DFT results

A (100) slab of CoTi₃ in #44 (8.6 Å thick film) was studied in r2SCAN, where its DOS within ~0.2 eV of EF equals 1.297 states/eV per atom.
Within PBEsol, a (112̄0) slab of AgNi₂Co₃ in #187 (3.8 Å thick film) is found to have a DOS within ~0.2 eV of EF of 1.253 states/eV per atom, a DOS spin polarization near EF of -74.62 % and a largest local magnetic moment (spin contribution) of 1.954 Bohr magnetons.